Computed values

S substituting for W at the coincidence interface of tetragonal WSi2(110) with Ta-terminated WC-type TaN(0001), one solute atom per 0.71 nm², matched at 4:9 surface cells, rotated by 0.2°, TaN strained by 3.1% and 2.3%
functional: PBEsol
remark: the same calculation in r2SCAN missed its lab check; an idealized interface, with no sites tried inside the TaN; the conductor would break within itself first
solute-induced change in the work of separation per solute atom in the Rice-Wang model, solute on the WSi₂ side after fracture (negative = embrittling): -2.95 eV

interstitial C at the coincidence interface of B20 CoSi(001) with Ru(0001), area per solute 0.96 nm², surface cell ratio 5:15, relative rotation 11.6°, residual Ru strain 2.5% / -1.4%
functional: PBEsol
remark: the same calculation in r2SCAN missed its lab check; an idealized interface, with no sites tried inside the Ru; the interface was relaxed in a higher electronic state; the conductor would break within itself first
solute-induced change in the work of separation per solute atom in the Rice-Wang model, solute on the CoSi side after fracture (negative = embrittling): 0.87 eV

H at the coincidence boundary between Ru (0001) and hexagonal wurtzite AlN (0001̄) terminated by N, 1 solute per 0.76 nm², 4:3 surface unit cell match, twist angle 30°, AlN strain 0.5% and 0.5%
functional: RPBE
remark: the same calculation in r2SCAN missed its lab check; an idealized interface, with no sites tried inside the AlN; includes a transfer of charge that parted faces wouldn't have
solute-induced change in the work of separation per solute atom in the Rice-Wang model, solute on the AlN side after fracture (negative = embrittling): -2.72 eV

N solute atom at the [11̄0]-axis Σ11 symmetric tilt CSL boundary on the (113) plane of fcc Cu, one segregated atom for every 0.85 nm² of boundary
functional: PBEsol
remark: only its sign in r2SCAN was checked against measurements
solute-induced change in the work of separation per solute atom in the Rice-Wang model, lowest-energy site on either fracture surface (negative = embrittling): -0.59 eV

interstitial N at the coincidence interface of Pnma NiSi(010) with two sheets of graphene, one solute per 1.13 nm² of interface, 4:21 surface-cell match, rotation angle 12.6°, graphene under 2.4% and 1% in-plane strain
functional: RPBE+D4
remark: the same calculation in r2SCAN missed its lab check; an idealized interface, with no sites tried inside the graphene
Rice-Wang strengthening potency per solute atom for solute remaining on graphene after fracture (negative for an embrittler): 5.52 eV

substitutional Cu on the Al sublattice at the L12 Al₃Sc Σ11[11̄0](113) STGB, one segregated atom for every 1.11 nm² of boundary
functional: PBEsol
remark: not checked against measurements
solute-induced change in the work of separation per solute atom in the Rice-Wang model, lowest-energy site on either fracture surface (negative = embrittling): -0.02 eV

Cl_Co substitutional defect at the Σ11 (113) symmetric [11̄0]-tilt grain boundary in fluorite CoSi₂, one segregated atom for every 0.94 nm² of boundary
functional: PBEsol
remark: not checked against measurements; the fracture surfaces are metastable
solute-induced change in the work of separation per solute atom in the Rice-Wang model, lowest-energy site on either fracture surface (negative = embrittling): -4.33 eV

interfacial Mg in the Rh(111)/Ti-TiN(111) coincidence interface (Ti-terminated TiN), 1 solute per 1.00 nm², 16:13 surface unit cell match, twist angle 13.9°, TiN strain -0.4% and -0.4%
functional: PBEsol
remark: the same calculation in r2SCAN missed its lab check; an idealized interface, with no sites tried inside the TiN; the conductor would break within itself first
solute-induced change in the work of separation per solute atom in the Rice-Wang model, solute on the TiN side after fracture (negative = embrittling): 0.43 eV

interstitial H solute at the [11̄0] Σ11 (113) symmetric tilt grain boundary in C1 NiSi₂, one segregated atom for every 0.72 nm² of boundary
functional: RPBE
remark: not checked against measurements
solute-induced change in the work of separation per solute atom in the Rice-Wang model, lowest-energy site on either fracture surface (negative = embrittling): -0.57 eV

interstitial N at the metastable form of the coincidence interface of NiAl(110) with N-terminated wurtzite AlN(000-1), 1 solute per 0.93 nm², 8:11 surface unit cell match, twist angle 12.4°, AlN strain 3.7% and -2.7%
functional: PBEsol
remark: the same calculation in r2SCAN missed its lab check; an idealized interface, with no sites tried inside the AlN; the clean interface may be only metastable; the conductor would break within itself first; the fracture surfaces are metastable; includes a transfer of charge that parted faces wouldn't have
solute-induced change in the work of separation per solute atom in the Rice-Wang model, solute on the AlN side after fracture (negative = embrittling): -0.50 eV

F at the Σ9 symmetric tilt boundary with GB plane (114) and tilt axis [11̄0] in bcc Mo, one segregated atom for every 0.84 nm² of boundary
functional: r2SCAN
remark: only its sign was checked against measurements
solute-induced change in the work of separation per solute atom in the Rice-Wang model, lowest-energy site on either fracture surface (negative = embrittling): -3.02 eV
ΔW_sep (solute at its lowest-energy fracture-surface site): -0.57 J/m2

Cu substituting for Co at the coincidence interface of Si-terminated CoSi2(111) with N-terminated WC-type TaN(0001), one solute atom per 0.86 nm², matched at 7:12 surface cells, rotated by 10.9°, TaN strained by -2.2% and -2.2%
functional: r2SCAN
remark: this method missed its lab check; an idealized interface, with no sites tried inside the TaN; a lower structure may exist; the clean interface may be only metastable; the conductor would break within itself first; the fracture surfaces are metastable
solute-induced change in the work of separation per solute atom in the Rice-Wang model, solute on the CoSi₂ side after fracture (negative = embrittling): -0.38 eV
W_sep(segregated) − W_sep(clean) per unit area, solute on the CoSi₂ fracture surface: -0.07 J/m2

Mn at the Σ5 (210)[001] symmetric tilt grain boundary in fcc Rh, one solute atom per 0.81 nm²
functional: r2SCAN
remark: only its sign was checked against measurements; the host has moments that may be an artifact
solute-induced change in the work of separation per solute atom in the Rice-Wang model, lowest-energy site on either fracture surface (negative = embrittling): -0.50 eV
ΔW_sep (solute at its lowest-energy fracture-surface site): -0.10 J/m2

Sb substituting for Si at the coincidence interface of C54 TiSi2(001) with Si-terminated 3C-SiC(111), one solute atom per 0.59 nm², matched at 3:7 surface cells, rotated by 10.7°, SiC strained by 1.6% and 1%, with a the shortest axis and c the longest
functional: PBEsol
remark: the same calculation in r2SCAN missed its lab check; an idealized interface, with no sites tried inside the SiC
solute-induced change in the work of separation per solute atom in the Rice-Wang model, solute on the TiSi₂ side after fracture (negative = embrittling): -1.40 eV

Th at the Ir/β-Si₃N₄ coincidence phase boundary, (111) plane of Ir against (0001) plane of β-Si₃N₄, 1 solute per 1.60 nm², 25:3 surface unit cell match, twist angle 30°, Si₃N₄ strain 3.2% and 3.2%
functional: RPBE
remark: the same calculation in r2SCAN missed its lab check; an idealized interface, with no sites tried inside the Si3N4; includes a transfer of charge that parted faces wouldn't have
solute-induced change in the work of separation per solute atom in the Rice-Wang model, solute on the Si₃N₄ side after fracture (negative = embrittling): 1.86 eV

tantalum at the coincidence interface joining Ru(0001) to β-Si₃N₄(0001), 1 solute per 1.58 nm², 25:3 surface unit cell match, twist angle 30°, Si₃N₄ strain 2.6% and 2.6%
functional: PBEsol
remark: the same calculation in r2SCAN missed its lab check; an idealized interface, with no sites tried inside the Si3N4
Δ(2γ_int) per solute atom in the Rice-Wang model, solute on the Ru fracture surface (negative = embrittling): 0.63 eV